Calculated properties

1. ordered MgSe0.125Te0.875 in Pmm2, ε_[010] = +3%, uniaxial: SCAN electron effective mass 0.22 electron masses
2. Ga2B4AsSb5 in Pmm2: PBEsol formation energy 0.29 eV per atom